According to HSE06, Co₄LaB₄(001) surface [P4₂/n, tetragonal] (5.6 Å thick) has a calculated band gap of 0.00 eV. According to rev-vdW-DF2, CuPdMg₃(100) surface [Cmcm, orthorhombic] (4.5 Å thick) (remark: doubtful) has a density of states within about 0.2 eV of the Fermi level of 0.502 states/eV per atom.